| crystal | case | method | remark | result |
|---|---|---|---|---|
| Si(100)-(2×1) passivated with one H per dimer atom (two per dimer) | etch step I(g) → I (on its neighbour Si), with the surface's Si-Si (the named bond) parted, and Si-H formed (the first reaction of I• near the Si-Si dimer bond of (*Si)2(*SiH)SiI), in-plane supercell area: 1.18 nm2 | RPBE//r2SCAN+rVV10 | not checked against measurements; the gas has taken charge in one state, which semilocal DFT tends to put too low; without the halogen atom's spin-orbit coupling | pre-reaction adsorption energy, negative for a bound state -0.05 eV |
| pristine AlAs(001) c(4×4)β | reaction AsH2C(CH3)3(g) → AsHC(CH3)3* + H* (dissociative adsorption) at the two atoms of one dimer (bare As and bare As), mid-block dimer, 1.28 nm² periodic cell | r2SCAN+rVV10 | not checked against measurements | adsorption energy prior to reaction, negative for binding -0.50 eV; energy of the product at the best site found, relative to the separated reactants -0.73 eV |
| amorphous SiO2 with a surface F coverage of 4.1 nm⁻² | etch step (*O)2SiF2 + CHF3(g) → (*O)SiF3 + *OCHF2 (CHF3 breaking the Si-O back bond; once the site has reacted with 1 HF), Si center, neighbors before reaction F (1.56 Å), F (1.57 Å), O (1.60 Å) and O (1.60 Å), scission of the 1.60 Å bond, 1.45 nm² cell | HSE06-D3(BJ)//r2SCAN+rVV10 | not checked against measurements; one patch of a glass that a learned potential made; one site of one small amorphous model; the surface is metastable, as it has a lower form | pre-reaction adsorption energy (negative = favorable) -0.27 eV; product energy minus the sum of the isolated reactant energies -0.27 eV; product energy relative to the separated reactants at the best site found -0.29 eV |
| F-covered Ge(110) with one adatom bound to each topmost Ge | etch step (*Ge)(*GeF)GeF2 + H2O(g) → (*Ge)GeF2(OH) + *GeHF (H2O breaking the Ge-Ge chain bond; once the site has reacted with 1 F2), lateral cell size: 1.36 nm² | RPBE//r2SCAN+rVV10 | not checked against measurements | pre-reaction adsorption energy (negative = favorable) -0.22 eV; product energy minus the sum of the isolated reactant energies 0.54 eV |
| clean (110)-oriented InAs surface | reaction Sb(CH3)3(g) → Sb(CH3)2* + CH3* (dissociative adsorption; Sb(CH3)2 goes to the As atom and CH3 to the In atom) at two bonded surface atoms (bare In and bare As), 1.57 nm² simulation cell | RPBE//r2SCAN+rVV10 | not checked against measurements | adsorption energy prior to reaction, negative for binding -0.13 eV; reaction energy with the separated reactants as the zero of energy, to the product 0.04 eV |
| amorphous Si3N4 with 4.3 NH2 and 4.3 NH per nm² | etch step (*N)SiF3 + H2O(g) → *NH + SiF3(OH)(g) (H2O breaking the last Si-N back bond; once the site has reacted with 2 HF), at the Si that starts bonded to F at 1.58, F at 1.58, F at 1.58 and N at 1.67 Å, whose 1.67 Å bond breaks, 1.16 nm² cell | RPBE//r2SCAN+rVV10 | not checked against measurements; one patch of a glass that a learned potential made; one site of one small amorphous model; the surface is metastable, as it has a lower form | pre-reaction adsorption energy (negative = favorable) -0.03 eV |
| (2×2) reconstruction of clean InP(111)A | reaction CBr4(g) → CBr3* + Br* (dissociative adsorption; CBr3 goes to the P atom and Br to the In atom) at two bonded surface atoms (bare In and bare P), 1.80 nm² simulation cell | HSE06-D3(BJ)//r2SCAN+rVV10 | not checked against measurements | adsorption energy prior to reaction, negative for binding -0.73 eV; reaction energy with the separated reactants as the zero of energy, to the product -1.52 eV |
| amorphous InGaZnO4 surface with an OH density of 6.9 nm⁻² | reaction O-SnBr3* + H2O → O-SnBr2(OH)* + HBr (co-reactant's ligand exchange; following O-H* + SnBr4 → O-SnBr3* + HBr; the grafted Sn is bonded to three O of the surface), 1.16 nm² simulation cell | r2SCAN+rVV10 | not checked against measurements; one patch of a glass that a learned potential made | adsorption energy prior to reaction, negative for binding -1.16 eV; E_rxn at the most stable site found (separated products vs. separated reactants) 0.32 eV |
| pristine (111) facet of bixbyite-phase In2O3 | etch step F2(g) → F (on 1 In and 1 O) + F (on 2 In), with the surface's In-O parted (F2 breaking its F-F bond), lateral cell size: 1.78 nm² | rev-vdW-DF2//r2SCAN+rVV10 | not checked against measurements | pre-reaction adsorption energy (negative = favorable) -0.50 eV; product energy minus the sum of the isolated reactant energies -2.66 eV; energy change for the same dissociation from isolated reactants to the lowest-energy product found, in any bonding arrangement -2.88 eV |
| (110) facet of CuCl | ligand transfer Cl* + Zn(CH3)2 → CH3* + ZnCl(CH3), which hands CH3 to a top Cu atom (originally bonded to 3 Cl), in-plane supercell area: 1.60 nm2 | ωB97M-V//r2SCAN+rVV10 | not checked against measurements; the whole slab distorted, so it may not be the real surface | pre-reaction adsorption energy, negative for a bound state -0.31 eV; reaction energy from the separated reactants to the adsorbed products, before desorption -0.14 eV; reaction energy from the separated reactants to the separated products, in the surface's lowest form found 0.15 eV |
| GaN(10-10) with coadsorbed NH2 (one on each surface Ga) and H (one on each surface N) | etch step *NH + HF(g) → F (held as an anion, near the surface but with no covalent bond to it) + *NH-H (HF splitting its H-F bond), lateral cell size: 0.99 nm² | r2SCAN+rVV10 | not checked against measurements | pre-reaction adsorption energy (negative = favorable) -0.66 eV |
| hydroxylated anatase TiO2(001), with 4.7 terminal OH per nm² | reaction O-Ti(C5Me5)(OMe)2* + H2O → O-Ti(C5Me5)(OH)(OMe)* + MeOH (co-reactant's ligand exchange; following O-H* + Ti(C5Me5)(OMe)3 → O-Ti(C5Me5)(OMe)2* + MeOH; the grafted Ti is bonded to one O of the surface), 1.28 nm² cell | RPBE//r2SCAN+rVV10 | not checked against measurements | adsorption energy prior to reaction, negative for binding -0.12 eV; overall reaction energy, from separated reactants to separated products -0.01 eV; reaction energy from separated reactants to adsorbed products, before desorption 0.72 eV; desorption energy of the gaseous product -0.74 eV |
| fluorinated α-Al2O3 (0001) surface with an F coverage of 10.2 nm⁻² | ligand transfer F* + TiCl4 → Cl* + TiFCl3, which hands Cl to a top Al atom (originally bonded to 2 O and 2 F; already with 2 Cl in place of as many F), in-plane supercell area: 1.37 nm2 | ωB97M-V//r2SCAN+rVV10 | not checked against measurements; the starting surface has a lower form | pre-reaction adsorption energy, negative for a bound state -0.83 eV |
| monoclinic ZrO2(-111) hydroxylated to 2.3 terminal OH/nm² and 2.3 bridging OH/nm², with 2.3 H2O/nm² | reaction O-H* + AlCl3 → O-AlCl2* + HCl (first ligand exchange), computational cell spanning 1.33 nm^2 | HSE06-D3(BJ)//r2SCAN+rVV10 | not checked against measurements; includes a rearrangement of the surface | adsorption energy prior to reaction (negative values indicate binding) -3.70 eV |
| otherwise H-terminated 4H-SiC(11-20) | reaction CH3Cl(g) → CH3* + Cl* (dissociative adsorption; CH3 goes to the C atom and Cl to the Si atom) at two bonded surface atoms (bare Si and bare C), computational cell spanning 1.07 nm^2 | HSE06-D3(BJ)//r2SCAN+rVV10 with a ωB97M-V cluster correction | not checked against measurements | adsorption energy prior to reaction (negative values indicate binding) -0.75 eV; E_rxn of the product vs. separated reactants -3.76 eV |
| bare Cu(110) surface | reaction WCl5 → WCl4* + Cl* (dissociative adsorption), 1.08 nm² simulation cell | rev-vdW-DF2//r2SCAN+rVV10 | not checked against measurements | adsorption energy prior to reaction, negative for binding -3.08 eV; reaction energy with the separated reactants as the zero of energy, to the product -2.95 eV; energy of the product at the best site found, relative to the separated reactants -3.76 eV |